Computed values

| formula | space group | theory | ΔH_mix relative to InGaAs₂ (R3m) and AlGaAs₂ (R3m) [meV atom⁻¹] |
|---|---|---|---|
| AlInGa₂As₄ | Pm, no. 6 | DFT (PBEsol) | 3.992 |